| Crystal | Space group | Method | Remark | Result |
|---|---|---|---|---|
| SrBe₄O₅ | C2 | the RPA on formation and cohesion (on r2SCAN's orbitals) | - | energy of formation from the elements within the RPA -3.04 eV per atom; RPA atomization energy per atom 5.69 eV per atom |
| MnV2S3 | Immm | the RPA on formation and cohesion (on r2SCAN's orbitals) | from α-Mn | energy of formation from the elements within the RPA -1.02 eV per atom |
| Y₃ThN₄ | R-3m | the RPA on formation and cohesion (on r2SCAN's orbitals) | - | energy of formation from the elements within the RPA -1.79 eV per atom |
| β-MgPd₃ | Pm-3m | the RPA on formation and cohesion (on r2SCAN's orbitals) | - | energy of formation from the elements within the RPA -0.50 eV per atom; RPA atomization energy per atom 3.52 eV per atom |
| YHf₂NbC₂N₂ | R-3m | the RPA on formation and cohesion (on r2SCAN's orbitals) | - | energy of formation from the elements within the RPA -1.41 eV per atom; RPA atomization energy per atom 7.37 eV per atom |
| LiPt3 | Pm-3m | the RPA on formation and cohesion (on r2SCAN's orbitals) | - | energy of formation from the elements within the RPA -0.39 eV per atom; RPA atomization energy per atom 4.94 eV per atom |
| hexagonal Laves phase ScFe₂ | P6₃/mmc | the RPA on formation and cohesion (on r2SCAN's orbitals) | - | energy of formation from the elements within the RPA -0.19 eV per atom; RPA atomization energy per atom 4.32 eV per atom |
| Ti₇N₈ | Fm-3m | the RPA on formation and cohesion (on r2SCAN's orbitals) | from hcp Ti | energy of formation from the elements within the RPA -1.62 eV per atom |